Within DFT-HSE06, Ba1 Cu2 Ni1 (R3m) ((0001) plane strained biaxially by -1%) is found to have a density of states N(E) averaged over approximately E_F ± 0.2 eV of 0.378 states/eV per atom and an average Fermi velocity of 6.825 10⁵ m/s.
Al2 As2 Ga3 In1 Sb4 (P1) (ordered P1 structure with 43% unlike-atom pairs) was studied in DFT-HSE06, where its calculated energy band gap equals 0.90 eV.